When the reaction O-H* + HfCp(OMe)3 → O-Hf(C5H5)(OMe)2* + MeOH (HfCp(OMe)3 = (cyclopentadienyl)trimethoxohafnium) at a full inhibitor layer of (dimethylamino)trimethylsilane (bound by SiMe3(NMe2) + H* → SiC3H9* + C2H7N; 2.5 per nm²), less one molecule per cell, on amorphous HfO$_{2}$ film surface with an areal OH density of 6.7/nm² (1.19 nm² cell, gas at 10 Pa) is calculated with transition-state theory on optB88-vdW//r²SCAN+rVV10 (remark: not checked against measurements; one patch of a glass that a learned potential made; with estimated vibrations), the log₁₀ of the net reaction rate per surface site (s⁻¹) at 150 °C, side reactions ignored is 0.5, the log₁₀ of the net reaction rate per surface site (s⁻¹) at 250 °C, side reactions ignored is 0.1 and the log₁₀ of the net reaction rate per surface site (s⁻¹) at 350 °C, side reactions ignored is -0.5.
We ran rev-vdW-DF2//r²SCAN+rVV10 on the reaction HfCl4 → HfCl3* + Cl* at a full inhibitor layer of butylamine (bound by BuNH2 → C4H10N* + ½ H2; 6.1 per nm²) on Cu (111), bare (1.48 nm² cell) (remark: not checked against measurements; an inhibitor lifts off the surface, over an unknown barrier; from a constrained structure, not a true saddle; includes a rearrangement of the surface; the inhibitors move aside, over an unknown barrier; the top may be a constrained point on the way into the layer) and found that its E$_{TS}$ − E(separated reactants) is 0.69 eV and its ΔE$_{TS}$, inhibited minus uninhibited surface, each at its best site is 1.33 eV.
When the reaction C6H11* + H2O → C6H12O + H* at a full inhibitor layer of 3-hexyne (bound by hexyne + H* → C6H11*; 2.7 per nm²) on amorphous WO$_{3}$ slab with a surface OH density of 4.1 per nm², modeling the native oxide on tungsten (1.46 nm² cell, gas at 10 Pa) is calculated with transition-state theory on HSE06-D3(BJ)//r²SCAN+rVV10 (remark: r2SCAN+rVV10 missed its lab check on layers' densities and losses; an approximate top, which may be no true saddle; one patch of a glass that a learned potential made; with estimated vibrations), the base-10 logarithm of the unimolecular rate constant from the adsorbed state in s⁻¹ at 250 °C is -10.2.
When the reaction O-H* + Mo(PhEt)2 → O-Mo(PhEt)(PhEt·H)* (Mo(PhEt)2 = bis(ethylbenzene)molybdenum) on dried a-SiO$_{2}$ with strained, exposed Si sites and 1.4 free OH/nm² (1.45 nm² cell) is calculated with HSE06-D3(BJ)//r²SCAN+rVV10 (remark: not checked against measurements; one patch of a glass that a learned potential made; the slab has a lower form), the energy of the adsorbed products relative to the separated reactants is -0.51 eV.
We ran rev-vdW-DF2//r²SCAN+rVV10 on the reaction [C2H5O]* + Mo(cht)(CO)3 → [C2H5O]Mo(cht)(CO)2* + CO (Mo(cht)(CO)3 = tricarbonyl(cycloheptatriene)molybdenum) at a full inhibitor layer of ethanol (bound by EtOH → C2H5O* + ½ H2; 6.7 per nm²) on W (110), bare (1.48 nm² cell) (remark: not checked against measurements; from a constrained structure, not a true saddle) and found that its E$_{TS}$ − E(separated reactants) is 4.46 eV and its transition-state energy relative to the adsorbed state is 4.98 eV.
We ran rev-vdW-DF2//r²SCAN+rVV10 on tetrakis(dimethylamido)hafnium adsorbed on β-Si$_{3}$N$_{4}$(0001) surface terminated with 6.0 Si-H and 6.0 NH groups per nm² (1.50 nm² cell) (remark: not checked against measurements) and found that its molecular adsorption energy (negative if bound) is -0.65 eV.
We ran HSE06-D3(BJ)//r²SCAN+rVV10 on the reaction RuCp2 → Ru(C5H5)* + C5H5* (RuCp2 = bis(cyclopentadienyl)ruthenium) on wurtzite-phase ZnO(0001) hydroxylated to a coverage of 5.6 bridge-bonded OH per nm² (1.08 nm² cell) (remark: not checked against measurements; the polar slab has an unscreened field) and found that its energy of the adsorbed products relative to the separated reactants is 0.54 eV.
When the reaction C6H15Si* + H2 → C6H16Si + H* at a full inhibitor layer of butyl(dimethylamino)dimethylsilane (bound by SiMe2(nBu)(NMe2) + H* → SiC6H15* + C2H7N; 2.7 per nm²) on amorphous Al$_{2}$O$_{3}$ film surface with an areal OH density of 7.2/nm² (1.11 nm² cell) is calculated with r²SCAN+rVV10 (remark: one patch of a glass that a learned potential made; the slab has a lower form), the newly formed H-O bond length in the product is 0.96 Å.
When Mo(C6H6)2 adsorbed on bare TaN(100) (cubic, distorted) (1.54 nm² cell, gas at 10 Pa) is calculated with transition-state theory on rev-vdW-DF2//r²SCAN+rVV10 (remark: not checked against measurements; a lower, reacted state exists; a structure isn't fully relaxed; its electronic state is in doubt; the ideal slab's distortion is peculiar to this cell), the log10 of the equilibrium fractional coverage of the molecular (non-dissociated) precursor state at 250 °C, ignoring its reactions is -4.4.
We ran rev-vdW-DF2//r²SCAN+rVV10 on tricarbonyl(trimethylenemethane)ruthenium adsorbed on a full inhibitor layer of butylphosphonic acid (bound by BuPO3H2 + OH* → PC4H10O3* + H2O; 3.4 per nm²) on a-MoO$_{3}$ surface (4.1 OH nm⁻²) representing the native oxide of molybdenum (1.46 nm² cell) (remark: not checked against measurements; one patch of a glass that a learned potential made) and found that its molecular adsorption energy (negative if bound) is -0.49 eV.
When H2 adsorbed on hydroxylated monoclinic ZrO2(-111), with 4.5 bridging OH per nm², carrying the product of O-H* + MoO2(acac)2 → O-MoO2(acac)* + Hacac (1.33 nm² cell) is calculated with transition-state theory on HSE06-D3(BJ)//r²SCAN+rVV10 (remark: not checked against measurements), the Arrhenius activation energy of molecular desorption at 250 °C is 0.09 eV, the log10 of the molecular desorption rate constant in s⁻¹ at 150 °C is 12.6, the log10 of the molecular desorption rate constant in s⁻¹ at 250 °C is 12.8, the log10 of the molecular desorption rate constant in s⁻¹ at 350 °C is 13.0 and the log10 of the molecular desorption rate constant in s⁻¹ at 450 °C is 13.0.
We ran transition-state theory on optB88-vdW//r²SCAN+rVV10 on the reaction Hf(NMe2)4 → Hf(NMe2)3* + NMe2* (Hf(NMe2)4 = tetrakis(dimethylamido)hafnium) at a full inhibitor layer of diethyl disulfide (bound by Et2S2 → 2 C2H5S*; 2.5 per nm²), less one molecule per cell, on Ru (0001), bare (1.57 nm² cell, gas at 10 Pa) (remark: not checked against measurements; with estimated vibrations) and found that its base-10 logarithm of the unimolecular rate constant from the adsorbed state in s⁻¹ at 250 °C is 6.7.
We ran transition-state theory on rev-vdW-DF2//r²SCAN+rVV10 on the reaction SiMe2(NMe2)2 → SiMe2(NMe2)* + NMe2* (SiMe2(NMe2)2 = bis(dimethylamino)dimethylsilane) on OH-terminated wz-CoO(0001), 5.7 bridge-bonded OH per nm², a model for cobalt's native oxide (1.40 nm² cell, gas at 10 Pa) (remark: this method missed its lab check on sticking probabilities; this method nearly closes the oxide's gap) and found that its log10(k$_{rev}$/s⁻¹) at 250 °C is -0.2.
We ran transition-state theory on optB88-vdW//r²SCAN+rVV10 on the reaction RuCpEt(CO)2 → Ru(C5H5)(CO)2* + Et* (RuCpEt(CO)2 = dicarbonyl(cyclopentadienyl)(ethyl)ruthenium) at a full inhibitor layer of butanethiol (bound by BuSH → C4H9S* + ½ H2; 5.6 per nm²), less one molecule per cell, on clean (100) surface of TiN (1.78 nm² cell, gas at 10 Pa) (remark: not checked against measurements; from a constrained structure, not a true saddle; its electronic state is in doubt; the final products' energy is unknown; the inhibitors move aside, over an unknown barrier; the reference layer relaxed to a lower form; with estimated vibrations) and found that its log₁₀ of the net reaction rate per surface site (s⁻¹) at 150 °C, side reactions ignored is -40.1, its log₁₀ of the net reaction rate per surface site (s⁻¹) at 250 °C, side reactions ignored is -32.5 and its log₁₀ of the net reaction rate per surface site (s⁻¹) at 350 °C, side reactions ignored is -27.3.
When the reaction [C2H5O]* + MoCl5 → Cl* + [C2H5O]MoCl4* at a full inhibitor layer of ethanol (bound by EtOH → C2H5O* + ½ H2; 5.4 per nm²), less one molecule per cell, on bare Co(0001) (1.47 nm² cell, gas at 10 Pa) is calculated with transition-state theory on r²SCAN+rVV10 (remark: not checked against measurements; from a constrained structure, not a true saddle; the product can fall back, so it assumes a further step that takes 1 s; the reference layer relaxed to a lower form; with estimated vibrations), the log₁₀ of the net reaction rate per surface site (s⁻¹) at 250 °C, side reactions ignored is 0.6, the log₁₀ of the net reaction rate per surface site (s⁻¹) at 400 °C, side reactions ignored is 1.8 and the log₁₀ of the net reaction rate per surface site (s⁻¹) at 550 °C, side reactions ignored is 1.5.
When the reaction Ge-H* + Ru(EtCp)2 → Ge-Ru(EtCp)* + EtCpH (Ru(EtCp)2 = bis(ethylcyclopentadienyl)ruthenium) on H-passivated Ge(100)-2×1 with each dimer atom bonded to one H (1.28 nm² cell) is calculated with rev-vdW-DF2//r²SCAN+rVV10 (remark: r2SCAN+rVV10 missed its lab check on barriers; a lower path may exist), the transition-state energy relative to the adsorbed state is 1.42 eV and the E$_{TS}$ − E(separated reactants) is 0.81 eV.
When the reaction Ru(EtCp)2 → Ru(EtCp)* + EtCp* (Ru(EtCp)2 = bis(ethylcyclopentadienyl)ruthenium) on non-crystalline RuO$_{2}$ skin on Ru(0001) carrying 3.8 OH groups per nm² (native oxide of ruthenium, modelled) (1.57 nm² cell, gas at 10 Pa) is calculated with transition-state theory on r²SCAN+rVV10 (remark: this method missed its lab check on sticking probabilities; a lower path may exist; one patch of a glass that a learned potential made; the saddle covers only part of the step; with estimated vibrations), the log10 of the pre-exponential factor for the reaction from the adsorbed state in s⁻¹ at 250 °C is 11.8 and the base-10 logarithm of the unimolecular rate constant from the adsorbed state in s⁻¹ at 250 °C is -2.3.
We ran optB88-vdW//r²SCAN+rVV10 on the reaction MoCl5 → MoCl4* + Cl* (opening one of the surface's Si-Ge bonds) on Si0.5Ge0.5(100), with OH on each dimer's Si and H on its Ge, on alternate sides of the row (1.22 nm² cell) (remark: not checked against measurements; one random arrangement of the alloy) and found that its annealed-surface reaction energy, separated reactants to adsorbed products is -1.98 eV.
We ran transition-state theory on optB88-vdW//r²SCAN+rVV10 on the reaction Al(iBu)3 → Al(iBu)2* + iBu* (Al(iBu)3 = triisobutylaluminium) at a full inhibitor layer of (dimethylamino)trimethylsilane (bound by SiMe3(NMe2) → SiC5H14N* + ½ H2; 2.0 per nm²), less one molecule per cell, on Mo (110), bare (1.54 nm² cell, gas at 10 Pa) (remark: not checked against measurements; with estimated vibrations) and found that its Arrhenius E$_{a}$ of the reaction from the adsorbed state at 250 °C is 0.19 eV, its base-10 logarithm of the unimolecular rate constant from the adsorbed state in s⁻¹ at 250 °C is 11.2, its log10(k$_{rev}$/s⁻¹) at 250 °C is 8.3 and its log10 γ (γ = reaction probability per collision) at 250 °C is 0.0.
When the reaction O-H* + MoCp2H2 → O-MoH2(C5H5)* + CpH (MoCp2H2 = bis(cyclopentadienyl)dihydridomolybdenum) on amorphous Ta2O5 with 4.7 OH per nm² (1.27 nm² cell, gas at 10 Pa) is calculated with transition-state theory on rev-vdW-DF2//r²SCAN+rVV10 (remark: this method missed its lab check on sticking probabilities; one patch of a glass that a learned potential made; the slab has a lower form; with estimated vibrations), the log₁₀ of the net reaction rate per surface site (s⁻¹) at 150 °C, side reactions ignored is -10.1, the log₁₀ of the net reaction rate per surface site (s⁻¹) at 250 °C, side reactions ignored is -8.3, the log₁₀ of the net reaction rate per surface site (s⁻¹) at 350 °C, side reactions ignored is -7.1 and the log₁₀ of the net reaction rate per surface site (s⁻¹) at 450 °C, side reactions ignored is -6.2.
We ran transition-state theory on ωB97M-V//r²SCAN+rVV10 on tetrakis(dimethylamido)hafnium adsorbed on a full inhibitor layer of (dimethylamino)trimethylsilane (bound by SiMe3(NMe2) + H* → SiC3H9* + C2H7N; 3.4 per nm²), less one molecule per cell, on (2×1)-reconstructed Si(100) with each dimer capped by one OH and one H (OH groups all on the same side of the row) (1.18 nm² cell, gas at 10 Pa) (remark: not checked against measurements; with estimated vibrations) and found that its log10 of the equilibrium fractional coverage of the molecular (non-dissociated) precursor state at 250 °C, ignoring its reactions is -7.1.
We ran r²SCAN+rVV10 on the reaction [C5H7O2]* + HfCl4 → Cl* + [C5H7O2]HfCl3* at a full inhibitor layer of acetylacetone (enol) (bound by Hacac + OH* → C5H7O2* + H2O; 2.8 per nm²), less one molecule per cell, on model native oxide of Cu: Cu$_{2}$O(100), bridging OH coverage 5.6 per nm² (1.43 nm² cell) (remark: not checked against measurements; in the adsorbed product the ligand only bridges to the surface) and found that its energy of the adsorbed products relative to the separated reactants is -1.73 eV.